DFT results

La2Ir2Cu (Immm) by DFT-r2SCAN -> high-energy cut-off of the phonon spectrum 28 meV
Sc4Ni3Rh (Pmmm) by DFT-r2SCAN -> high-energy cut-off of the phonon spectrum 39 meV
La8AsSe3S4 (R-3m) by DFT-r2SCAN -> high-energy cut-off of the phonon spectrum 33 meV
LaIn3 (Pm-3m) by DFT-r2SCAN -> high-energy cut-off of the phonon spectrum 18 meV
D03 TaW3 by DFT-r2SCAN -> high-energy cut-off of the phonon spectrum 27 meV
Y3Ni2Ge3 (Cmcm) by DFT-r2SCAN -> high-energy cut-off of the phonon spectrum 31 meV
YNiAl (P-62m) by DFT-r2SCAN -> high-energy cut-off of the phonon spectrum 38 meV
Pd3Bi2S2 (I213) by DFT-r2SCAN -> high-energy cut-off of the phonon spectrum 40 meV